MoZrNb₂O₈ (space group Pmm2), +3% axial strain along [010] at fixed cross-section
functional: revPBE
density of states N(E) averaged over approximately EF ± 0.4 eV: 0.810 states/eV per atom

L12 Al₃Li, under +2.25% shear between [001] and [110]
functional: DFT (PBE)
mean nearest-neighbour (NN) spacing: 2.827 Å
minimum distance from Al to its nearest neighbors: 2.827 Å
maximum first-shell bond length around aluminum: 2.872 Å

CSiO₄ (space group F-43m)
functional: revPBE
remark: doubtful
directional harmonic mean hole mass ⟨1/mh*⟩⁻¹: 1.367 mₑ

Cs2LiSbCl6 (space group P4/mmm), P4/mmm order with 67% unlike pairs
functional: PBE+D3
atomic volume: 30.9 Å3/atom

rock-salt TiN (space group Fm-3m)
functional: WC
density of states N(E) averaged over approximately EF ± 0.2 eV: 0.422 states/eV per atom
avg. Fermi velocity vF: 7.072 10⁵ m/s

MnCdTe₂ (space group Cm), under uniaxial strain of +2.4% in the [010] direction
functional: DFT (PBEsol)
atomic volume: 31.9 Å3/atom

AlInO₃ (space group P6₃/mmc), (10-10) in-plane biaxial strain of +2%, no out-of-plane cell relaxation
functional: DFT (r2SCAN)
lowest optical-branch frequency at the BZ center (negative for an imaginary mode): 92.12 cm^-1

SrSc2ZrO6 (space group R32)
functional: DFT (PBEsol)
electron effective mass: 0.69 mₑ